Compound; Symmetry; Case; Functional; Remark; Magnetic moment per atom [μ_B/atom]
monoclinic VCsP2S7; C2; -; HSE06; -; 0.18
BaCoTe2O8; C2/m; (100) surface, 4.2 Å film; r2SCAN+rVV10; -; 0.08
VTlF2; -; (11-20) film, about 10 Å thick (on the ordered crystal's own axes), with Al for the outermost Tl; r2SCAN; -; 0.77
cubic GaCo2Ge; Fm-3m; (110) surface, 4.0 Å thick film; HSE12s; doubtful; 0.90
orthorhombic Pd2Rh9Ir3Cr2; Fmm2; -; r2SCAN; doubtful; 0.02
orthorhombic FeMnGe; Pmmn; (010) surface, 7.5 Å thick film; mBEEF; -; 2.11
tetragonal Pt7MnGe2; I4/mmm; -; r2SCAN; -; 0.45
tetragonal plutonium oxychloride; P4/nmm; (100) surface, 7.9 Å thick film; r2SCAN; -; 1.67
tetragonal Ni8Sb; I4/mmm; -; r2SCAN+rVV10; -; 0.43
NaCl-type neptunium arsenide; -; (001) surface, 14.3 Å thick film; PBEsol; -; 1.91
orthorhombic NiCo3; Pmmn; -; HSE06; -; 1.57
Ni5Si; -; thin (010)-oriented layer, approximately 11 Å thick; LDA; -; 0.01